Compound; Space group; Case; Theory; Result
RaO; P6₃/mmc, no. 194; (11-20)-oriented surface, slab thickness = 3.9 Å; PET-MAD-S 1.6 (machine-learned potential); surface energy 0.17 J m⁻²
In₂Ga₃Al₂N₇; Cm, no. 8; -; r2SCAN; "a-axis lattice constant 10.81 Å; unit-cell edge length b 3.244 Å; lattice constant c 9.756 Å; cell angle beta (conventional cell) 95.58 deg"
MgGeO₃ ilmenite; -; cobalt incorporated on the magnesium sublattice (CoMg), dopant: Co, 25%; LDA+U; "net spin magnetization integrated over the cell 3 Bohr magnetons; largest single-site spin moment (m_max) 2.530 Bohr magnetons"
Pd₅Al₃; Pbam, no. 55; tin incorporated on the palladium sublattice (SnPd) (next to 6 Al and 7 Pd), 1 of 20 replaced; HSE06; substitutional energy 2.32 eV